Crystal	Symmetry	Case	Method	Remark	Principal ¹³C hyperfine coupling constant of smallest magnitude [MHz]	Intermediate-magnitude principal value of the ¹³C hyperfine tensor [MHz]	¹³C hyperfine tensor eigenvalue with the largest absolute value [MHz]	Core contribution to A_iso(¹³C) [MHz]
4H-SiC	P63mc	interstitial F next to interstitial O, 4H polytype, charge 0, spin 1/2, about Cs symmetry, nucleus: C with 1 O at 1.40 Å and 3 Si at 1.84 to 2.22 Å, with the most spin	hybrid DFT (HSE06)	this charge is never the stable one	43.3	46.8	241	-74.5